First-principles data

## wurtzite AlN in P63mc, Zn on Al's site next to Zn on Al's site, charge 0, spin 1, about Cs symmetry, nucleus: N with 3 Al at 1.90 Å and 1 Zn at 2.30 Å, 3.16 Å from the atom with the most spin
PBEsol on HSE06 geometries results
remark: not a gapped ground state in this method; sensitive to the k-mesh
isotropic ¹⁴N hyperfine coupling a: 5.87 MHz
axial ¹⁴N hyperfine coupling b (A∥ = a + 2b): 9.24 MHz
quadrupole coupling eQVzz/h of ¹⁴N: 3.30 MHz
net spin on the atom (in its Voronoi cell): 0.414 electrons

## wurtzite gallium mononitride in P6_3mc, No. 186, complex of manganese substituting for gallium and boron substituting for gallium (Mn_Ga–B_Ga), charge -1, spin 5/2, about C1 symmetry, nucleus: N with 3 Ga at 1.91 Å and 1 Mn at 2.08 Å, 2.08 Å from the atom with the most spin
r2SCAN on HSE06 geometries results
remark: in a test radical the isotropic part was over 25% off the all-electron value
isotropic ¹⁴N hyperfine coupling a: 2.66 MHz
axial ¹⁴N hyperfine coupling b (A∥ = a + 2b): 0.39 MHz

## BN in F-43m, Mg on B's site next to interstitial H, charge -1, spin 1/2, about C3v symmetry, nucleus: N with 4 B at 1.54 to 1.57 Å, 3.17 Å from the atom with the most spin, mean of 3 alike
HSE results
remark: this charge is never the stable one
isotropic ¹⁴N hyperfine coupling a: 6.00 MHz
axial ¹⁴N hyperfine coupling b (A∥ = a + 2b): 0.54 MHz
quadrupole coupling eQVzz/h of ¹⁴N: -0.53 MHz
field-gradient asymmetry η: 0.08
net spin on the atom (in its Voronoi cell): 0.009 electrons
net s spin on the atom (in its PAW sphere): 0.002 electrons

## beta-Si3N4 in P63/m, Mg on Si's site next to Si on N's site, charge -2, spin 1/2, on the N site with 3 Si at a mean 1.74 Å, about Cs symmetry, nucleus: N with 2 Si at 1.64 to 1.65 Å and 1 Mg at 1.89 Å, 3.68 Å from the atom with the most spin
PBEsol on HSE06 geometries results
isotropic ¹⁴N hyperfine coupling a: 4.42 MHz
axial ¹⁴N hyperfine coupling b (A∥ = a + 2b): 0.72 MHz
quadrupole coupling eQVzz/h of ¹⁴N: 1.54 MHz
net spin on the atom (in its Voronoi cell): 0.018 electrons